## ErGaNi in Pnma, No. 62
DFT-PBE results
cell volume per atom: 18 Å^3/atom